Simulation summary

Task: estimate the HSE06 hybrid DFT result for SnSi (P21, No. 4).
Answer: median energy of the optical transitions 2.765 eV and energy of mixing from Si and Sn in the P43212 structure 124.5 meV/atom

Task: estimate the rVV10 result for HgPH3 (P21/m, No. 11).
Answer: median energy of the optical transitions 4.431 eV

Q: What does DFT (PBEsol) give for Lu2NbVO8 (I-4m2)?
A: The median energy of the optical transitions is 7.487 eV, the energy of mixing from LuVO4 and LuNbO4 in the I41/amd structure is 1.325 meV/atom and the hole mass (harmonic mean over directions) is 6.031 m_e.

Q: What does HSE06 hybrid DFT give for Cd2Ge2AsP3 (C2, No. 5)?
A: The median energy of the optical transitions is 4.396 eV.